Compound & System & Theory & Remark & Oxygen-17 quadrupolar coupling C_Q [MHz] \\
\hline
a-InGaZnO$_4$ model prepared by cooling at 3 K/ps & O atom (bonded to 1 In and 2 Ga; 3.60 Å from the defect) at an O vacancy (charge +2; the missing O was bonded to 2 Ga and 2 Zn; nearest metals Ga at 2.1 Å, Zn at 2.2 Å, Zn at 2.3 Å, Ga at 2.3 Å and In at 3.4 Å) & HSE06 on r²SCAN geometries & such values missed their lab check; a learned potential made the glass & 5.33 \\